[DFT (PBEsol)] F₆FeTa (No. 225), +1% uniaxial strain along [001]: density of electronic states g(E) within roughly 0.2 eV on either side of the Fermi level = 0.603 states/eV per atom, spin polarisation in the vicinity of the Fermi level = -100 %, max. atomic spin moment ms = 3.277 μB, strain energy per atom = 0.634 meV/atom, uniaxial tensile stress (negative in compression) = 1.198 GPa
[r2SCAN meta-GGA] BNiPt₂Y (No. 123): density of electronic states g(E) within roughly 0.2 eV on either side of the Fermi level = 0.598 states/eV per atom
[LDA (VWN)+SOC] CdPt₃ (No. 221) (remark: doubtful): density of electronic states g(E) within roughly 0.2 eV on either side of the Fermi level = 0.914 states/eV per atom, average band velocity magnitude at EF = 3.554 10⁵ m/s
[MGGAC] BGaP₄Y₂ (No. 6): density of electronic states g(E) within roughly 0.2 eV on either side of the Fermi level = 0.134 states/eV per atom
[r2SCAN meta-GGA] In₂YZn (No. 123): density of electronic states g(E) within roughly 0.2 eV on either side of the Fermi level = 0.288 states/eV per atom, average band velocity magnitude at EF = 9.200 10⁵ m/s, intraband plasma frequency ωp (isotropic average) = 5.386 eV, in-plane Drude plasma frequency = 5.431 eV, ωp ∥ c = 5.295 eV, ⟨ρλ⟩ (orientational average) = 16.46 10⁻¹⁶ Ω m²
[HISS+SOC] Hf₃OTa (No. 221), +3% uniaxial strain along [110]: density of electronic states g(E) within roughly 0.2 eV on either side of the Fermi level = 0.341 states/eV per atom, strain energy per atom = 13.28 meV/atom, uniaxial tensile stress (negative in compression) = 7.657 GPa
[HSE06 hybrid DFT] epsilon-tantalum mononitride (No. 189): density of electronic states g(E) within roughly 0.2 eV on either side of the Fermi level = 0.067 states/eV per atom
[r²SCAN+SOC] ordered Hf₀.₅Ti₀.₅IrAgGa (No. 115): density of electronic states g(E) within roughly 0.2 eV on either side of the Fermi level = 0.642 states/eV per atom
[r2SCAN meta-GGA] SnGe3 (P-4m2), +3.38% shear strain between [110] and [001]: density of electronic states g(E) within roughly 0.2 eV on either side of the Fermi level = 0.037 states/eV per atom, strain energy per atom = 4.653 meV/atom, τ = 1.726 GPa
[DFT-LDA] SrPtCuZn (R3m): density of electronic states g(E) within roughly 0.2 eV on either side of the Fermi level = 0.386 states/eV per atom, average band velocity magnitude at EF = 6.169 10⁵ m/s
[MS2] Bi₂LaPd (No. 129): density of electronic states g(E) within roughly 0.2 eV on either side of the Fermi level = 0.619 states/eV per atom
[HISS] molybdenum mononitride (No. 194), +2.4% biaxial strain in the (11-20) plane: density of electronic states g(E) within roughly 0.2 eV on either side of the Fermi level = 0.262 states/eV per atom, strain energy per atom = 30.46 meV/atom, avg. in-plane stress (+ = tension) = 19.62 GPa
[vdW-DF-cx] ordered Ta₀.₅Nb₀.₅Co₃ (No. 225), +1% biaxial strain in the (110) plane: density of electronic states g(E) within roughly 0.2 eV on either side of the Fermi level = 0.999 states/eV per atom, strain energy per atom = 3.588 meV/atom, avg. in-plane stress (+ = tension) = 5.187 GPa
[DFT (PBEsol)] B₂HfV (No. 38): density of electronic states g(E) within roughly 0.2 eV on either side of the Fermi level = 0.423 states/eV per atom, average band velocity magnitude at EF = 3.965 10⁵ m/s, polycrystalline shear modulus in the Voigt-Reuss-Hill approximation = 182.5 GPa, Hill Young's modulus EH = 433.4 GPa, intraband plasma frequency ωp (isotropic average) = 4.231 eV, ⟨ρλ⟩ (orientational average) = 11.82 10⁻¹⁶ Ω m²
[HSE06 hybrid DFT] In8SnPb (C2/m), -2.4% biaxial strain in the (010) plane: density of electronic states g(E) within roughly 0.2 eV on either side of the Fermi level = 0.416 states/eV per atom, avg. in-plane stress (+ = tension) = -0.541 GPa
[r2SCAN meta-GGA] RhIrCu6 (P4/mmm) (remark: doubtful): density of electronic states g(E) within roughly 0.2 eV on either side of the Fermi level = 0.744 states/eV per atom
[HSE06 hybrid DFT] MoNb₂P₄Ta (No. 25): density of electronic states g(E) within roughly 0.2 eV on either side of the Fermi level = 0.260 states/eV per atom
[HSE12s] Ni₂Si₂V (No. 139): density of electronic states g(E) within roughly 0.2 eV on either side of the Fermi level = 0.270 states/eV per atom, spin polarisation in the vicinity of the Fermi level = -27.99 %, max. atomic spin moment ms = 1.925 μB
[OFR2] Zr2PdN (R3m): density of electronic states g(E) within roughly 0.2 eV on either side of the Fermi level = 0.699 states/eV per atom, average band velocity magnitude at EF = 2.778 10⁵ m/s
[DFT-LDA] AuPdSn (F-43m): density of electronic states g(E) within roughly 0.2 eV on either side of the Fermi level = 0.467 states/eV per atom, average band velocity magnitude at EF = 9.419 10⁵ m/s
[GAM] Al₇Cu (No. 47) (remark: doubtful): density of electronic states g(E) within roughly 0.2 eV on either side of the Fermi level = 0.371 states/eV per atom
[DFT (PBEsol)] Ir₄N (No. 221), on the lattice of Co4N: density of electronic states g(E) within roughly 0.2 eV on either side of the Fermi level = 0.840 states/eV per atom
[r²SCAN+SOC] MAX-phase Hf₂NSn: density of electronic states g(E) within roughly 0.2 eV on either side of the Fermi level = 0.372 states/eV per atom
[AM05] Ti2Te (P63/mmc), on the lattice of Pt2Te: density of electronic states g(E) within roughly 0.2 eV on either side of the Fermi level = 1.444 states/eV per atom, spin polarisation in the vicinity of the Fermi level = -2.32 %, max. atomic spin moment ms = 0.462 μB